Calculated properties

compound  space group  functional  remark  energy relative to the composition-weighted average of TaN and NbN in their P-6m2 forms [meV atom⁻¹]
TaNb2N3  R32  DFT-PBEsol  doubtful: it includes the strain energy of another functional's geometry  -2.614
Ta2NbN3  R32  DFT-PBE  -  -3.232